* rhombohedral FeBi2AlO6 (space group #146): GGA-PBEsol mean atomic volume 12 Å3/atom
* GaAlO3 (space group R32), on the lattice of InAlO3: DFT-LDA (remark: without LO-TO splitting) highest Γ-point phonon frequency 574 cm^-1